Calculated properties

HSE06 hybrid DFT run on CN (Pnnm) finished: longest center-to-vertex distance in the N coordination polyhedron = 1.467 Å
SevenNet-l3i5 (machine-learned potential) run on PdAgB2F8 (P-3m1) finished: second-order elastic constant C11 = 16.66 GPa, second-order elastic constant C12 = 39.35 GPa, second-order elastic constant C13 = 26.05 GPa, second-order elastic constant C33 = 42.53 GPa, second-order elastic constant C44 = -50.63 GPa